Computed values

When MgBa₂Te₃ (Pnma) is calculated with HSE, the computed VBM–CBM gap is 2.29 eV.

We ran optB86b-vdW on TlHClF (Ima2) and found that its computed VBM–CBM gap is 2.86 eV.